Simulation summary

PtPd2Al intermetallic (Fmmm), Ni atom occupying an Al lattice site, substituted fraction x = 1/8 by r2SCAN+rVV10 (remark: doubtful: it includes the strain energy of another functional's geometry) -> substitution energy E_sub 3.01 eV
Hf3Ge (hafnium germanide) (P1), Al atom occupying a Ge lattice site, substituted fraction x = 1/8 by DFT-PBEsol -> substitution energy E_sub 1.49 eV
In7P6As (Imm2), Ge atom occupying a P lattice site (site 3 of 3), substituted fraction x = 1/12 by DFT-PBEsol -> substitution energy E_sub 1.36 eV
CsCu3S2 (cesium copper sulfide) (P-3m1), As atom occupying a S lattice site, substituted fraction x = 1/12 by WC (remark: doubtful: it includes the strain energy of another functional's geometry) -> substitution energy E_sub 2.50 eV
ilmenite CdSnO3 (R-3), C atom occupying an O lattice site, substituted fraction x = 1/24 by DFT-HSE06 -> substitution energy E_sub 7.73 eV
Hf4SiP (P4/mcc), Zr atom occupying a Hf lattice site, substituted fraction x = 1/16 by r2SCAN+D3(BJ)-ATM+SOC (remark: doubtful: it includes the strain energy of another functional's geometry) -> substitution energy E_sub -0.09 eV
hexagonal TaB2, Ti atom occupying a Ta lattice site, substituted fraction x = 1/8 by MACE-MPA-0 (machine-learned potential) -> substitution energy E_sub -1.54 eV
cubic AlAs, Bi atom occupying an As lattice site, substituted fraction x = 1/27 by DFT-HSE06 -> substitution energy E_sub 1.70 eV